| Formula | Space group | System | Functional | Remark | Result |
|---|---|---|---|---|---|
| Sc5Ir4Ga | P4/mmm | - | LDA | doubtful: it includes the strain energy of another functional's geometry | ΔHf -0.98 eV per atom |
| NpBr3 | P63/m | (0001) face, film thickness 4.4 Å | GGA-PBEsol | - | maximum atom-resolved spin moment 3.741 μB |
| beta-Mg2SiO4 | - | Ga_Si defect, substituted fraction x = 1/4 | r²SCAN | - | substitution energy E_sub 5.15 eV |
| ordered Mg0.125Zn0.875Se0.25Te0.75 | Cm | In_Zn defect (site 6 of 7), substituted fraction x = 1/14 | rMS-RPBEl | - | computed widest band gap in the vicinity of the Fermi level 1.028 eV; computed ε(lowest unoccupied) − ε(highest occupied) 0.000 eV |
| fluorite-type NiSi2 | - | Mn_Si defect, substituted fraction x = 1/16 | r²SCAN | - | substitution energy E_sub -0.47 eV |
| CsTaSBr4 | C2 | (100) face, film thickness 5.6 Å | GGA-PBEsol | - | ionization potential 6.62 eV |
| Sn2PtS6 | C2/m | free-standing 2D crystal, layer count 2 | HSE06@PBE | - | ionization potential 6.90 eV |
| La2Rh3Hg | R-3m | - | optB88-vdW | doubtful: it includes the strain energy of another functional's geometry | ΔHf -0.71 eV per atom |